* tetragonal CsRb2TcO4 in I-4: DFT-LDA (remark: doubtful: it relaxed to a cell whose proportions differ from the given one's by over 8%) energy of formation -1.81 eV per atom
* rhombohedral Zn5SSe3Te in R3m: vdW-DF3-opt1 energy of formation -0.63 eV per atom
* hexagonal Sn2CGe in P63mc: DFT (PBEsol) lowest optical phonon at the zone centre (negative if imaginary) 35.14 cm⁻¹
* orthorhombic LiO2Cl in Cmcm: r2SCAN meta-GGA (remark: doubtful: two programs disagree under PBEsol) lowest optical phonon at the zone centre (negative if imaginary) 53.04 cm⁻¹
* monoclinic Rb2YSbTe4 in P2/m: optB88-vdW volume 37.8 Å³ per atom
* tetragonal RbAg2CuS2 in I4/mmm, same cell size and shape as RbNa2CuS2: HSE06 hybrid DFT (remark: without LO-TO splitting) top optical phonon 369 cm⁻¹
* tetragonal PtPd3Mn4 in I4/mmm, uniaxial strain ε = -2.4% along [100]: r2SCAN meta-GGA volume 14.7 Å³ per atom
* monoclinic Pb2CdS2Se in Cm, +1% equibiaxial strain in (001): DFT (PBEsol) (remark: doubtful) static permittivity 50.2